DFT results

compound  space group  method  remark  KMgAuSe$_{2}$–KZnAuSe$_{2}$ mixing energy (P2/c endmembers as reference) [meV per atom]
orthorhombic K$_{2}$MgZnAu$_{2}$Se$_{4}$  C222, orthorhombic  optB88-vdW  doubtful: the cell and its end members may not have kept one structure  2.590